Within SCAN, rocksalt CNb is found to have a mean density of states in a window of roughly ±0.2 eV centred on E_F of 0.351 states/eV per atom and an avg. Fermi velocity v_F of 8.506 10⁵ m/s.